formula	symmetry	system	functional	result
monoclinic Ag4 Cu1 Pd1 Sn2	Pm	-1.5% (001) biaxial strain	DFT-PBEsol	volume per atom 16.8 Å^3/atom
tetragonal Al1 N2 Sc1	P4/mmm	-	DFT (LDA)	volume per atom 9.7 Å^3/atom
rhombohedral Mn2 S1 Te1	R-3m	-2.4% strain applied along the [0001] axis	DFT-PBEsol	average electron speed at the Fermi level 2.411 10⁵ m/s; max. atomic spin moment ms 3.621 μB; total energy per atom referenced to zero strain 2.349 meV/atom; uniaxial stress (tension positive) -1.679 GPa
tetragonal Al1 La2 O6 Y1	P4/mmm	-	DFT-PBEsol	ρ_calc 6.159 g/cm3; avg. NN distance rNN 2.105 angstrom; a-axis lattice constant 4.095 angstrom; c 7.872 angstrom; mean distance d_avg of the 6 nearest atoms from the Y site 2.088 angstrom